Calculated properties

* diffusion of the Si vacancy along the Σ9 (221)[1-10] symmetric tilt grain boundary in fluorite CoSi2: DFT-PBEsol (remark: not checked against measurements) migration energy along [1-10] 1.53 eV, migration energy along [11-4] 1.94 eV, lowest-direction migration energy relative to bulk -0.20 eV, migration barrier in the easiest direction minus the bulk's, plus the segregation energy -1.65 eV
* a free-standing (011) film of 8 cation layers cut from polar orthorhombic (Pca21) HfO2, polar axis c, bare: r²SCAN+rVV10 (remark: not checked against measurements; it may have no barrier to the lower form; only metastable) cation sublattice layer spacing L1–L2 (L1 at the positive face of the polarization P) 1.337 Å, cation sublattice layer spacing L2–L3 (L1 at the positive face of the polarization P) 2.024 Å, cation sublattice layer spacing L3–L4 (L1 at the positive face of the polarization P) 1.702 Å, cation sublattice layer spacing L4–L5 (L1 at the positive face of the polarization P) 2.039 Å, cation sublattice layer spacing L5–L6 (L1 at the positive face of the polarization P) 1.480 Å, cation sublattice layer spacing L6–L7 (L1 at the positive face of the polarization P) 2.045 Å
* O adatom on Ag(110): transition-state theory on PBEsol with r²SCAN+rVV10's prefactor (remark: the same calculation in r2SCAN+rVV10 missed its lab check on barriers) single-path hopping rate in the most favorable direction at 25 °C 5.5e+10 s⁻¹
* gaseous MnOF2, name: difluorooxomanganese: binary-encounter-Bethe (BEB) theory on G0W0 levels//ωB97X-D3(BJ) (remark: not checked against measurements) σ_max (total electron-impact ionization) 7.08 Å², electron energy at which the ionization cross section peaks 116 eV